Simulation summary

rMS-RPBEl predicts that the (010) surface of RbGaP (C2/m, no. 12) (7.9 Å film) (remark: doubtful: it includes the strain energy of another functional's geometry) has a surface energy per unit area of 0.2 J/m2.
r2SCAN meta-GGA gives Mg2Ir5ZnB2 (P4/mbm) a lattice parameter a of 9.394 Å and a lattice constant c of 2.916 Å.
DFT (PBEsol) predicts that neutral Ti on the Al site (TiAl) in Ti2Al (P-62m, no. 189) (36-atom cell, Al-rich) has a defect formation enthalpy ΔH_f of 0.9 eV.
HSE06 hybrid DFT predicts that CdHg2SeTe2 (I-4m2, no. 119) has a calculated largest energy gap near the Fermi level of 0.349 eV and a calculated HOMO-LUMO gap of 0.349 eV.
DFT (PBEsol) predicts that CuAl3 (I4/mmm, no. 139) has a DOS within ~0.4 eV of E_F of 0.371 states/eV per atom.
DFT (PBEsol) predicts that a neutral vacancy on the Zn sublattice (VZn) (site 8 of 8) in Zn8S3Te5 (Pm, no. 6) (32-atom cell, from the pure elements) has a defect formation enthalpy ΔH_f of 1.9 eV.
r2SCAN meta-GGA gives the (100) surface of Nb5W2 (I4/mmm, no. 139) (6.4 Å film) a DOS within ~0.2 eV of E_F of 1.094 states/eV per atom.
DFT-LDA gives Nb substituting for Ti in TiGaAl (I41/amd) (1 in 8) (remark: doubtful: it includes the strain energy of another functional's geometry) a substitution energy E_sub of 0.4 eV.
HSE06 hybrid DFT predicts that half-Heusler TiPtGe has a calculated largest energy gap near the Fermi level of 1.643 eV and a calculated HOMO-LUMO gap of 1.643 eV.
In the lab, ZrO2 (monoclinic, P21/c) shows a mean surface energy of 3.4 J/m² (surface enthalpy, anhydrous surface, averaged over facets, calorimetry on nanoparticles). DFT (PBEsol) gives the (010) surface of orthorhombic-I ZrO2 (Pbca, no. 61) (5.0 Å film) a surface energy per unit area of 1.6 J/m2.
r2SCAN meta-GGA gives Ti3NbCo2 (P4/mmm, no. 123) a bulk elastic modulus of 171 GPa.
r2SCAN meta-GGA gives Nb2SnPb3 (Fdd2, no. 43) an average nearest-neighbor distance around Pb (CN = 15) of 3.446 Å.
HSE06 hybrid DFT predicts that neutral Y on the In site (YIn) in Y6RhIn2 (P-62m, no. 189) (27-atom cell, from the pure elements) (remark: doubtful: it includes the strain energy of another functional's geometry) has a defect formation enthalpy ΔH_f of 1.7 eV.
BEEF-vdW gives the (001) surface of Cu4MnTe4 (I-42m, no. 121) (5.9 Å film) a total magnetic moment per atom of 0.4 Bohr magnetons per atom.
DFT-LDA gives a neutral S vacancy (site 4 of 6) in Cd5ZnS6 (Pm) (24-atom cell, from the pure elements) (remark: doubtful: it includes the strain energy of another functional's geometry) a defect formation enthalpy ΔH_f of 3.2 eV.
DFT-LDA gives a (010) film of Co2Pt2NiAl (about 7 Å thick (on the ordered crystal's own axes)) a total magnetic moment per atom of 0.6 Bohr magnetons per atom.
HSE12s predicts that a neutral vacancy on the O sublattice (VO) (site 5 of 5) in a sheet of B2S2O9 (52-atom cell) has a calculated largest energy gap near the Fermi level of 8.070 eV and a calculated HOMO-LUMO gap of 8.070 eV.
HSE06 hybrid DFT gives a Si-for-Al substitution (SiAl) (site 1 of 2) in In3Ga3Al2As8 (Cm, no. 8) (1 in 6) (remark: doubtful: it includes the strain energy of another functional's geometry) a substitution energy E_sub of 2.2 eV.
PBEsol+D3 predicts that Tl2AlGaSe4 (I-42m, no. 121) has a harmonic average of the effective mass of holes over crystal directions of 0.468 m_0, a G_VRH of 19.83 GPa, a Hill-averaged Young's modulus of 50.59 GPa, a largest normal-mode wavenumber at the simulation cell's Brillouin-zone center of 369.9 cm⁻¹, a Poisson's ratio from the Hill-averaged bulk and shear moduli of 0.276 and a longitudinal acoustic velocity (polycrystalline average) of 3.070 km/s.
HSE06 hybrid DFT gives the (100) surface of YNbSi (I4/mmm) (7.9 Å film) a DOS within ~0.2 eV of E_F of 0.923 states/eV per atom.
DFT (PBEsol) gives Cr2WMoN4 (P-6m2, no. 187) a volume of 9 Å3/atom.
SG4 gives the (10-10) surface of LaIrSn (P-62m, no. 189) (12.9 Å film) a DOS within ~0.2 eV of E_F of 0.751 states/eV per atom.
vdW-DF-cx gives Ta2MoWIr6Co6 (Imm2) (remark: doubtful: it includes the strain energy of another functional's geometry) a ΔE_mix vs. Amm2 TaWIr3Co3 and Amm2 TaMoIr3Co3 of -1.930 meV/atom.
DFT (PBEsol) gives Al6P5As (C2, no. 5) a m_e* of 0.31 m_0.
BEEF-vdW gives a neutral vacancy on the Al sublattice (VAl) in PdNi3Ga3Al (R3, no. 146) (32-atom cell) a DOS within ~0.4 eV of E_F of 0.464 states/eV per atom.
PET-OMat-S (machine-learned potential) gives a S-for-Sb substitution (SSb) (site 2 of 5) in In4Ga4As3Sb5 (Pmm2, no. 25) (1 in 10) a substitution energy E_sub of -0.4 eV.
MS0 predicts that a neutral N self-interstitial (N_i) in Zr3TiN4 (Cmmm, no. 65) (32-atom cell) has a DOS within ~0.4 eV of E_F of 0.325 states/eV per atom.
r2SCAN meta-GGA predicts that a substitutional Bi impurity at the Al site in chalcopyrite copper aluminum disulfide (1 in every 10 substituted) has a lattice parameter a of 5.326 Å, a lattice constant c of 10.65 Å, an average distance from the impurity site to the 4 nearest atoms of 2.666 Å and an atomic volume change ΔΩ/Ω_0 of 2.875 %.
r2SCAN meta-GGA predicts that the (11-20) surface of CrAlF6 (R-3) (9.9 Å film) has a surface energy per unit area of 1.1 J/m2.
PBEsol+DMFT predicts that the (010) surface of Fe5Ni (C2/m) (3.6 Å film) (remark: not the ground state) has a largest screened d-shell local moment in the paramagnetic phase of 2.385 μB and a largest instantaneous d-shell moment m_inst of 2.680 μB.
r²SCAN+rVV10 gives MoO2Cl2 (Pmc2_1, no. 26) a volume of 24 Å3/atom.
r2SCAN meta-GGA predicts that Sc substituting for Al in Fe3Al (Fm-3m) (1 in 8) has a lattice parameter a of 5.827 Å, an average distance from the impurity site to the 8 nearest atoms of 2.557 Å and an atomic volume change ΔΩ/Ω_0 of 2.129 %.